Computed values

Compound & Symmetry & System & Method & Ionization energy [eV] \\
\hline
AlInTe$_3$ & No. 9 & (010) surface plane, thickness t = 19.3 Å & r2SCAN & 5.25 \\